DFT results

Within HSE06, orthorhombic Lu3AlO6 [Cmc2_1] (+3.6% biaxial strain in the (100) plane, other dimensions held) is found to have a mean distance to the nearest neighbour of 2.005 Å, a shortest distance from Lu to its first shell of neighbours of 2.207 Å and a longest distance from Lu to its first shell of neighbours of 2.625 Å.
TiAlB4 [P6/mmm] (+3% biaxial strain in the (11-20) plane, other dimensions held) was studied in r2SCAN, where its mean distance to the nearest neighbour equals 1.963 Å, its shortest distance from B to its first shell of neighbours equals 1.747 Å and its longest distance from B to its first shell of neighbours equals 1.784 Å.